First-principles data

Q: What does r2SCAN+rVV10 give for the reaction [C6H13S]* + Mo(CO)6 → [C6H13S]Mo(CO)5* + CO at a full inhibitor layer of hexanethiol (bound by HexSH + OH* → C6H13S* + H2O; 4.5 per nm²), less one molecule per cell, on amorphous Al2O3 with 7.2 OH per nm² (1.11 nm² cell) (remark: one patch of a glass that a learned potential made; the slab has a lower form)?
A: The interatomic distance between the reacting molybdenum and sulfur atoms at the transition state is 3.30 Å and the interatomic distance between the reacting molybdenum and carbon atoms at the transition state is 2.80 Å.